First-principles data

formula, system, method, remark, result
AlCl3 adsorbed on α-quartz SiO2(10-10) with 7.6 vicinal silanols per nm², "adsorbed as the whole molecule, 0.76 per square nanometre", rev-vdW-DF2//r²SCAN+rVV10, "the same calculation in r2SCAN+rVV10 missed its lab check; counts from the monomer, though the vapour can be largely dimers", E_ad (negative values indicate attraction to the surface) -1.54 eV
atomic H adsorbed on amorphous Al2O3 with 7.2 F per nm², coverage 0.90 per nm², RPBE-D3//r²SCAN+rVV10, "not checked against measurements; one small patch, and a learned potential made the glass; the surface is metastable, as it has a lower form", E_ad (negative values indicate attraction to the surface) -0.91 eV; E_ads (vs. ½ H₂) 1.38 eV
"CF adsorbed on fluorinated monoclinic HfO2(-111), with 18.3 F per nm²", "coverage 0.76 per nm², intact", ωB97M-V//r²SCAN+rVV10, "not checked against measurements; the surface is metastable, as it has a lower form; at best metastable, as a reacted form is lower in r2SCAN+rVV10; a bond of the surface opens", E_ad (negative values indicate attraction to the surface) -0.94 eV
"H2O adsorbed on Si(100)-(2×1), with one Br on each dimer atom", "coverage 0.85 per nm², intact", ωB97M-V//r²SCAN+rVV10, not checked against measurements, E_ad (negative values indicate attraction to the surface) -0.36 eV
"H₂O on Ru(0001) precovered with 0.25 ML O in hcp sites, (2×2) cell", "adsorbed as the whole molecule, 0.99 per square nanometre", rev-vdW-DF2, not checked against measurements, E_ad (negative values indicate attraction to the surface) -0.85 eV
MoOF₃(ads) on O-precovered Mo(110) with an O areal density of 10.7 × 10^14 cm⁻², slab cell with a surface area of 1.12 nm², rev-vdW-DF2, "this method missed its lab check on clean surfaces; the layer rearranges into a higher form than its reference, and a lower one may exist; the layer has a lower arrangement that the search missed", "adsorption energy, with more negative values meaning stronger binding -2.63 eV; shift in adsorption energy vs. the clean surface (positive if weaker) 1.60 eV"